crystal  system  functional  remark  BE(Mo 3d5/2) relative to the Fermi edge with single-line experimental calibration [eV]  Mo 3d5/2 binding energy shift relative to the substrate peak [eV]
pristine Mo(110)  surface Mo atom (bonded to H and 10 Mo, and to Si of the adsorbate; level with the adsorbate-free surface's top heavy atom; one of 3 alike) beside reacted SiH3(NMe2) (split into C2H6NSi (on Mo) and 3 × H (on Mo)), coverage 0.89 per nm²  PBEsol ΔSCF on r²SCAN+rVV10 geometries  its lab check passed, but had no case like this; other products may be lower  227.64  -0.26